Calculated properties

With r2SCAN+D3(BJ), we obtain for the P_Te defect in Te₂V₃ in I4/mmm (1 in every 10 substituted) a substitution energy E_sub of -0.46 eV.
With HSE06, we obtain for AsGaPt₅ in P4/mmm a density of states within about 0.4 eV of the Fermi energy of 0.127 states/eV per atom.
Calculations on an atomically thin sheet of Fe₂Ga₂S₅ in P6₃/mmc (1 ML) with HISS (remark: not the ground state; doubtful) yield a valence band maximum below the vacuum level of 5.35 eV.
With GGA-PBEsol, we obtain for La₂Ru₂Zn in C2/m a density of states within about 0.4 eV of the Fermi energy of 0.735 states/eV per atom.